Q: What does HISS give for the (110) surface of Co3In2O8 (C2/m) (4.9 Å film)?
A: The highest spin moment of any atom is 2.295 μ_B.

Task: estimate the DFT (PBEsol) result for Ti at the Mg position (Ti_Mg) in CaIrO3-type MgSiO₃ (on 1 of 10 sublattice sites) (remark: doubtful: two programs disagree under PBEsol).
Answer: highest spin moment of any atom 1.323 μ_B

Q: What does r2SCAN meta-GGA give for a (110)-oriented surface of Ba₂LaRhO₆ (Fm-3m) (thickness t = 6.0 Å)?
A: The highest spin moment of any atom is 0.888 μ_B.

Q: What does BLYP give for a slab cut parallel to the (010) plane of Ti₃V₂C₅ (approximately 8 Å thick, with Cr on the outermost Ti sites) (remark: doubtful)?
A: The highest spin moment of any atom is 0.766 μ_B.